Q: What does r2SCAN meta-GGA give for a Ga atom (bonded to 5 O; 3.40 Å from the defect) at an O vacancy (charge 0; the missing O was bonded to 2 In and 1 Ga; nearest metals Ga at 1.5 Å, In at 1.8 Å, In at 2.3 Å, Ga at 3.4 Å and Ga at 3.4 Å) in non-crystalline In-Ga oxide of metal composition In:Ga = 1:2 (remark: not checked against measurements; a learned potential made the glass; with the core hole its sign may differ)?
A: The initial-state Ga 1s binding-energy shift (relative to its element's mean in the defect-free film) is 0.11 eV and the initial-state Ga 1s binding-energy shift (relative to the same atom without the defect) is 0.04 eV.

Task: estimate the r2SCAN meta-GGA result for a Ga atom (bonded to 5 O; 3.93 Å from the defect) at an O vacancy (charge +2; the missing O was bonded to 2 Ga and 1 Zn; nearest metals Zn at 1.9 Å, Ga at 1.9 Å, Ga at 3.0 Å, Zn at 3.3 Å and Ga at 3.5 Å) in non-crystalline Ga-Zn oxide of metal composition Ga:Zn = 2:1 (remark: not checked against measurements; a learned potential made the glass; without the cell's charged background, about 0.2 eV higher per unit of positive charge; with the core hole its sign may differ).
Answer: initial-state Ga 1s binding-energy shift (relative to its element's mean in the defect-free film) -0.18 eV and initial-state Ga 1s binding-energy shift (relative to the same atom without the defect) 0.10 eV

Q: What does r2SCAN meta-GGA give for a Ga atom (bonded to 5 O; 3.58 Å from the defect) at an O vacancy with one H 2.6 Å away (charge -1; as H on metal; the missing O was bonded to 1 In and 2 Ga; the metals nearest to the vacant site are Ga at 1.4 Å, In at 1.9 Å, Ga at 2.1 Å, Zn at 3.1 Å and Ga at 3.4 Å) in amorphous In-Ga-Zn-O (In:Ga:Zn = 1:4:1) (remark: not checked against measurements; a learned potential made the glass; metals trap two of the electrons, and in HSE06 such forms are almost never as stable as charge +1; without the cell's charged background, about 0.2 eV higher per unit of positive charge; with the core hole its sign may differ)?
A: The initial-state Ga 1s binding-energy shift (relative to its element's mean in the defect-free film) is 0.00 eV and the initial-state Ga 1s binding-energy shift (relative to the same atom without the defect) is -0.06 eV.

Task: estimate the r2SCAN meta-GGA result for a Ga atom (bonded to 4 O; 3.15 Å from the defect) at interstitial H (charge +1; as a hydroxyl; nearest metals Ga at 2.3 Å, Ga at 2.4 Å, Ga at 2.7 Å, Ga at 2.9 Å and Ga at 3.1 Å) in non-crystalline Ga-Zn oxide of metal composition Ga:Zn = 5:1 (remark: not checked against measurements; a learned potential made the glass; without the cell's charged background, about 0.2 eV higher per unit of positive charge; with the core hole its sign may differ).
Answer: initial-state Ga 1s binding-energy shift (relative to its element's mean in the defect-free film) 0.68 eV and initial-state Ga 1s binding-energy shift (relative to the same atom without the defect) 0.03 eV

Task: estimate the r2SCAN meta-GGA result for a Ga atom (bonded to 5 O; 3.68 Å from the defect) at interstitial H (charge -1; as H on metal; nearest metals Ga at 1.5 Å, Ga at 2.6 Å, Ga at 2.6 Å, Ga at 2.7 Å and Ga at 3.4 Å) in amorphous-phase Ga2O3 (remark: not checked against measurements; a learned potential made the glass; usually not the lowest form at this charge; without the cell's charged background, about 0.2 eV higher per unit of positive charge; with the core hole its sign may differ).
Answer: initial-state Ga 1s binding-energy shift (relative to its element's mean in the defect-free film) -0.36 eV and initial-state Ga 1s binding-energy shift (relative to the same atom without the defect) 0.03 eV

Q: What does r2SCAN meta-GGA give for a Ga atom (bonded to 4 O; 3.88 Å from the defect) at interstitial H (charge -1; as a hydroxyl; nearest metals Ga at 2.3 Å, Ga at 2.5 Å, Ga at 2.5 Å, Zn at 3.0 Å and Zn at 3.5 Å) in non-crystalline Ga-Zn oxide of metal composition Ga:Zn = 1:2 (remark: not checked against measurements; a learned potential made the glass; metals trap two of the electrons, and in HSE06 such forms are almost never as stable as charge +1; without the cell's charged background, about 0.2 eV higher per unit of positive charge; with the core hole its sign may differ)?
A: The initial-state Ga 1s binding-energy shift (relative to its element's mean in the defect-free film) is 0.34 eV and the initial-state Ga 1s binding-energy shift (relative to the same atom without the defect) is 0.25 eV.

Q: What does r2SCAN meta-GGA give for a Ga atom (with a share of the trapped electrons; neighbours O at 1.87, 1.88 and 1.92 Å; nearest metal Ga at 2.39 Å; 1.69 Å from the defect) at an O vacancy (charge 0; the missing O was bonded to 2 Ga and 1 Zn; nearest metals Ga at 1.7 Å, Ga at 1.7 Å, Zn at 2.8 Å, Ga at 3.2 Å and Ga at 3.3 Å) in amorphous In-Ga-Zn oxide (In:Ga:Zn = 1:3:2) (remark: not checked against measurements; a learned potential made the glass; with the core hole its sign may differ)?
A: The initial-state Ga 1s binding-energy shift (relative to its element's mean in the defect-free film) is 0.21 eV and the initial-state Ga 1s binding-energy shift (relative to the same atom without the defect) is 0.17 eV.

Q: What does r2SCAN meta-GGA give for a Ga atom (with a share of the trapped electrons; neighbours O at 1.86, 1.90 and 1.96 Å; nearest metal Ga at 2.62 Å; 1.41 Å from the defect) at an O vacancy (charge 0; the missing O was bonded to 1 In and 2 Ga; nearest metals Ga at 1.3 Å, Ga at 1.4 Å, In at 2.6 Å, Ga at 3.3 Å and In at 3.7 Å) in amorphous In-Ga oxide (In:Ga = 1:5) (remark: not checked against measurements; a learned potential made the glass; with the core hole its sign may differ)?
A: The initial-state Ga 1s binding-energy shift (relative to its element's mean in the defect-free film) is -0.15 eV and the initial-state Ga 1s binding-energy shift (relative to the same atom without the defect) is 0.07 eV.